Calculated properties

According to HSE06 ΔSCF on r2SCAN+rVV10 geometries, a surface In atom (bonded to 5 O, and to O of the adsorbate; 0.9 Å below the adsorbate-free surface's top heavy atom; one of 2 alike) beside reacted HCOOH (split into CHO2 (on In) and H (on O)) on uncovered (111) face of In<sub>2</sub>O<sub>3</sub> in its bixbyite form (coverage 0.56 per nm²) (remark: its calibration, in a metal, may not carry over; other products may be lower) has a binding energy E<sub>b</sub> of the indium 3d5/2 level with respect to the vacuum level of the surface without adsorbates (calibrated to one measured line) of 449.58 eV.